We ran r2SCAN on Zr substituting for Y (8-fold site) in Y3Pd2Ga [P4/mmm] (1 in 12) and found that its density of states within about 0.4 eV of the Fermi level is 0.588 states/eV per atom.